{"formula": "beta-N4Si3", "sg": "No. 176", "case": "vacancy-C pair (VN–CN), charge +1, spin 1/2, on the N site with 3 Si at a mean 1.74 Å and the N site with 3 Si at a mean 1.74 Å, about C1 symmetry, nucleus: N with 3 Si at 1.73 to 1.74 Å, 2.89 Å from the atom with the most spin", "xc": "r2SCAN on HSE06 geometries", "remark": "this charge is never the stable one; in a test radical the isotropic part was over 25% off the all-electron value", "isotropic ¹⁴N hfcc [MHz]": 4.75, "axial part b of the ¹⁴N hyperfine interaction (A∥ = a_iso + 2b) [MHz]": 1.31}
{"formula": "GaN", "case": "Ge-for-N substitution (GeN), charge +1, spin 1, about C3v symmetry, nucleus: N with 4 Ga at 1.92 to 1.97 Å, 3.24 Å from the atom with the most spin, mean of 6 alike", "xc": "PBEsol on HSE06 geometries", "isotropic ¹⁴N hfcc [MHz]": 5.32, "axial part b of the ¹⁴N hyperfine interaction (A∥ = a_iso + 2b) [MHz]": 2.17, "¹⁴N quadrupole coupling constant e²qQ/h [MHz]": 0.34, "spin-up minus spin-down electron count in the atom's Voronoi cell [electrons]": 0.086}